When the Cl-vacancy pair (Cl(C)–Va(C)) in 4H-SiC (on the hexagonal site of C and the hexagonal site of C, net spin 1 μB at charge +2 and 0 μB at charge +1, in a metastable form at charge +2) is calculated with HISS + one-dimensional multiphonon theory with HSE06 coupling (remark: such values missed their lab check badly, and real capture can be far faster), the direct nonradiative multiphonon hole capture cross section at room temperature, initial charge state +1 is 1e-21 cm².

When a Bi dopant on a Si site (Bi(Si)) in β-Si₃N₄ (No. 176) (net spin 1 μB at charge 0 and 0 μB at charge -1, in a metastable form at charge 0) is calculated with DD-r²SCAN + one-dimensional multiphonon theory with HSE06 coupling (remark: it has rearranged away from the named sites; one charge is never the lowest (negative U); from an extrapolated curve; other routes probably dominate; near or past the s-wave limit, so it only shows fast capture; such values missed their lab check badly, and real capture can be far faster), the direct nonradiative multiphonon hole capture cross section at room temperature, initial charge state -1 is 3.1e-17 cm².